Calculated properties

ZrTa4C5(010) surface (Immm), 6.8-Å-thick slab | PBE | surface energy 1.53 J/m2
Ti3Sn (Cmcm), (001) surface, 7.0 Å film | PBE | density of states within about 0.2 eV of the Fermi level 1.817 states/eV per atom